Computed values

With DFT-PBEsol, we obtain for a (11-20) film of CF₂Y₂ (film thickness ~7 Å, plane indexed on the ordered lattice, Lu replacing the outermost Y atoms) a ⟨d_NN⟩ of 2.238 Å, a thickness d from the bottommost to the topmost atom of 5.522 Å and a substituent–host NN distance in the slab of 2.172 Å.
Calculations on the (110) face of CaRhZn [Pnma] (11.1 Å slab) with DFT-r2SCAN yield a ⟨d_NN⟩ of 2.619 Å, a distance between the top and bottom atomic planes of the slab of 10.69 Å and a separation of the closest pair of atoms of 2.388 Å.
With DFT-PBEsol, we obtain for a (001) film of CsLiPbSe₂ (film thickness ~10 Å, plane indexed on the ordered lattice, Tl replacing the outermost Cs atoms) a ⟨d_NN⟩ of 2.718 Å, a thickness d from the bottommost to the topmost atom of 6.077 Å and a substituent–host NN distance in the slab of 3.111 Å.
With DFT-r2SCAN, we obtain for the (010) face of Ge₃Ti₂Zn [Amm2] (3.7 Å slab) a ⟨d_NN⟩ of 2.537 Å, a distance between the top and bottom atomic planes of the slab of 4.827 Å and a separation of the closest pair of atoms of 2.503 Å.
With DFT-PBEsol, we obtain for the (11-20) face of Co₂Cu₂In₃Sb₃ [P3m1] (8.3 Å slab) a ⟨d_NN⟩ of 2.528 Å, a distance between the top and bottom atomic planes of the slab of 6.876 Å and a separation of the closest pair of atoms of 2.433 Å.
With DFT-r2SCAN, we obtain for the (110) face of Ta₃VW₄ [P4/mmm] (11.2 Å slab) a ⟨d_NN⟩ of 2.691 Å, a distance between the top and bottom atomic planes of the slab of 9.048 Å and a separation of the closest pair of atoms of 2.538 Å.
Calculations on the (101) face of CrGe₃Ti₄ [I4/mcm] (4.4 Å slab) with DFT-PBEsol yield a ⟨d_NN⟩ of 2.502 Å, a distance between the top and bottom atomic planes of the slab of 3.115 Å and a separation of the closest pair of atoms of 1.929 Å.
With DFT-r2SCAN, we obtain for the (100) face of Au₂CaSi₂ [I4/mmm] (6.5 Å slab) a ⟨d_NN⟩ of 2.553 Å, a distance between the top and bottom atomic planes of the slab of 4.754 Å and a separation of the closest pair of atoms of 2.324 Å.
With DFT-PBEsol, we obtain for a (100) film of AsTiZr (about 8 Å thick, with vanadium in place of the outermost titanium) a ⟨d_NN⟩ of 2.637 Å, a thickness d from the bottommost to the topmost atom of 5.836 Å and a substituent–host NN distance in the slab of 2.521 Å.
With DFT-HSE06, we obtain for the (001) face of Ca₂CdSb₂ [Pnma] (8.7 Å slab) a ⟨d_NN⟩ of 2.965 Å, a distance between the top and bottom atomic planes of the slab of 6.462 Å and a separation of the closest pair of atoms of 2.806 Å.
With DFT-r2SCAN, we obtain for the (100) face of AsTiV [P4/nmm] (7.1 Å slab) a ⟨d_NN⟩ of 2.518 Å, a distance between the top and bottom atomic planes of the slab of 5.660 Å and a separation of the closest pair of atoms of 2.433 Å.
With DFT-PBEsol, we obtain for the (11-20) face of BaRhZn₂ [R3m] (4.4 Å slab) a ⟨d_NN⟩ of 2.603 Å, a distance between the top and bottom atomic planes of the slab of 2.581 Å and a separation of the closest pair of atoms of 2.432 Å.